Computed values

| formula | symmetry | system | theory | remark | result |
|---|---|---|---|---|---|
| wurtzite GaN | P63mc | B on Ga's site next to Mn on Ga's site, charge -1, C1 symmetry, local vibrational mode: the 4th highest of 7, mainly a stretch of N-B, in a phonon gap | r²SCAN | - | normalized kinetic energy distribution (KED) weight in the mode for a neighboring N atom 1.71 Å away from the defect's B 0.34; mode kinetic energy fraction on the defect B 0.26; normalized kinetic energy distribution (KED) weight in the mode for a neighboring N atom 1.69 Å away from the defect's B 0.17; vibration angle of the defect's B atom with respect to the c-axis 23 ° |
| wurtzite AlN | - | point defect Ir_Al, net spin 0 μB at charge +2 and 1 μB at charge +1 | HSE | such values missed their lab check | full width at half maximum of the emission band at 0 K for electron capture at charge +2 0.51 eV; emission linewidth at 0 K for hole capture by the +1 charge state 0.51 eV |
| a-In–Ga–Zn–O with cation ratio In:Ga:Zn = 2:1:2 | - | O atom (bonded to 1 In and 2 Ga; 3.10 Å from the defect) at an O vacancy (charge 0; the missing O was bonded to 2 Ga and 1 Zn; nearest metals Ga at 1.3 Å, Zn at 1.9 Å, Ga at 2.7 Å, Zn at 2.8 Å and In at 3.4 Å) | r²SCAN | such values missed their lab check; a learned potential made the glass; includes a lasting rearrangement of the glass | ¹⁷O quadrupole coupling constant (C_Q) 5.55 MHz; η_Q 0.29 |
| adsorbate-free β-Ga2O3(010) | - | Al atom (in C2H6Al; bonded to 2 C, and to 2 O of the surface) of reacted AlMe3 (split into C2H6Al (on Ga and O) and CH3 (on Ga)), coverage 0.73 per nm² | PBEsol ΔSCF on r2SCAN+rVV10 geometries | not checked against measurements; the surface is metastable, as it has a lower form; other products may be lower | Al 2p3/2 binding energy shift relative to Al bonded to 3 C in gas-phase trimethylaluminum 0.62 eV |